First-principles data

At the r2SCAN + T-matrix level, a Zn-on-In substitution (Zn(In)) in bixbyite In2O3 [Ia-3, #206] (In(C2) site, charge 0, 1 unpaired electron) (remark: not checked against measurements; leaves out scattering by the defect's spin or reorientation; the change in the bonds probably reaches beyond the atoms calculated; sensitive to a small gap between the defect's levels) shows a lowest-lying phonon scattering resonance frequency, phase-shift derived, sharp or broad of 4.8 THz. At the r2SCAN + T-matrix level, interstitial Al in alpha-Ga2O3 [R-3c] (charge +3) (remark: not checked against measurements; the defect's scattering is probably a little low; a charged defect's resonance can depend on the cell's size) shows a lowest-lying phonon scattering resonance frequency, phase-shift derived, sharp or broad of 3.2 THz. At the PBEsol (partly with r2SCAN force constants) + T-matrix level, a C-on-Mg substitution (C(Mg)) in cubic MgO [Fm-3m, #225] (relaxed off-site C configuration, +2 charge state) (remark: not checked against measurements; the defect's scattering is probably a little low; a charged defect's resonance can depend on the cell's size) shows a lowest-lying phonon scattering resonance frequency, phase-shift derived, sharp or broad of 5.5 THz. According to r2SCAN + T-matrix, a substitutional Br impurity (Br(Ge)) in diamond-cubic Ge (charge state +1) (remark: not checked against measurements; rough, as its electronic state depends on the k-points; rough, as an atom is too loosely held to be harmonic) has a lowest-lying phonon scattering resonance frequency, phase-shift derived, sharp or broad of 1.3 THz. According to r2SCAN + T-matrix, interstitial Fe in wurtzite AlN [P63mc] (charge +1, 3 unpaired electrons) (remark: not checked against measurements; the defect's scattering is probably a little low; a charged defect's resonance can depend on the cell's size; leaves out scattering by the defect's spin or reorientation) has a lowest-lying phonon scattering resonance frequency, phase-shift derived, sharp or broad of 5.0 THz. At the PBEsol (partly with r2SCAN force constants) + T-matrix level, O on As's site in zinc-blende GaAs [F-43m] (charge +1) (remark: not checked against measurements; the defect's scattering is probably a little low; a charged defect's resonance can depend on the cell's size) shows a lowest-lying phonon scattering resonance frequency, phase-shift derived, sharp or broad of 3.2 THz. According to PBEsol (partly with r2SCAN force constants) + T-matrix, a Cl interstitial (Cl(i)) in 3C-SiC [F-43m, #216] (charge state +1) (remark: not checked against measurements; the defect's scattering is probably a little low; a charged defect's resonance can depend on the cell's size; from a small supercell, whose images affect the defect strongly) has a lowest-lying phonon scattering resonance frequency, phase-shift derived, sharp or broad of 4.4 THz. At the HSE06 (partly with r2SCAN force constants) + T-matrix level, a Na-on-B substitution (Na(B)) in zinc blende BN (defect charge +1, spin magnetic moment 3 μB) (remark: not checked against measurements; the defect's scattering is probably a little low; a charged defect's resonance can depend on the cell's size; leaves out scattering by the defect's spin or reorientation; from a small supercell, whose images affect the defect strongly) shows a lowest-lying phonon scattering resonance frequency, phase-shift derived, sharp or broad of 4.9 THz. According to r2SCAN + T-matrix, a substitutional Nb impurity (Nb(Si)) in diamond cubic Si (defect charge -1, spin magnetic moment 2 μB) (remark: not checked against measurements; leaves out scattering by the defect's spin or reorientation) has a lowest-lying phonon scattering resonance frequency, phase-shift derived, sharp or broad of 2.5 THz. According to r2SCAN + T-matrix, a Sb-on-Ga substitution (Sb(Ga)) in wurtzite GaN (defect charge +1, spin magnetic moment 1 μB) (remark: not checked against measurements; the defect's scattering is probably a little low; a charged defect's resonance can depend on the cell's size; leaves out scattering by the defect's spin or reorientation) has a lowest-lying phonon scattering resonance frequency, phase-shift derived, sharp or broad of 1.5 THz. According to PBEsol (partly with r2SCAN force constants) + T-matrix, a Hf-on-Ge substitution (Hf(Ge)) in zinc blende GeSi (ordered host, charge-neutral defect with hafnium relaxed off-center) (remark: not checked against measurements; from a small supercell, whose images affect the defect strongly; the real, disordered material conducts heat much less well) has a lowest-lying phonon scattering resonance frequency, phase-shift derived, sharp or broad of 1.7 THz. At the HSE06 (partly with r2SCAN force constants) + T-matrix level, Ga on Si's site in beta-Si3N4 [P63/m] (neutral, 1 unpaired electron) (remark: not checked against measurements; leaves out scattering by the defect's spin or reorientation; this method makes the pure crystal's conductivity far too high) shows a lowest-lying phonon scattering resonance frequency, phase-shift derived, sharp or broad of 4.9 THz.